Crystal  Space group  Case  Method  Remark  Direct multiphonon-emission cross section for conduction-band electron capture at room temperature, q = +3 [cm²]
monoclinic HfO2  P21/c  C on O's site next to interstitial H, on the O site with 3 Hf neighbours at a mean 2.08 Å, net spin 0 μB at charge +3 and 1 μB at charge +2, in a metastable form at charge +3  HISS + one-dimensional multiphonon theory with HSE06 coupling  it has rearranged away from the named sites; one charge is never the lowest (negative U); the carrier changes its orbital on the way; one vibration describes it poorly; from an extrapolated curve; near or past the s-wave limit, so it only shows fast capture; such values missed their lab check badly, and real capture can be far faster  2.5e-14